[r²SCAN+U] CoCrO4 [Cmcm], neutral O vacancy, site 8f at 0 0.25 0.04, O-rich: ΔM_tot = 2 Bohr magnetons
[r²SCAN] garnet YAG, migration of the K interstitial, q=+1 (remark: 1 of the search's elastic bands or relaxations gave no result, which could hide a lower path): energy barrier for three-dimensional migration = 1.12 eV